First-principles data

second transition state in the aqueous cleavage of the Ti-N bond of Ti(NH2)3-NHTi(NH2)3 (a cluster model of a nitrogen-rich nitride of Ti) by HF with H3O⁺, 3 further explicit waters, etchant at 1 mol/L, its parts already together, a path on which the metal first binds the new group; at this point: Ti-N breaks by ωB97M-V/SMD//B3LYP-D4 → net atomic charge of the titanium centre from intrinsic atomic orbitals 1.43 e, IAO charge on the leaving N -0.95 e